Within DFT (LDA), tetragonal PbSnO2 [P4/nmm] is found to have a harmonic mean of the directional hole effective masses of 2.587 m_e.
V3Ni5C2 [P4/mbm] was studied in DFT-PBE, where its formation energy equals 0.14 eV/atom.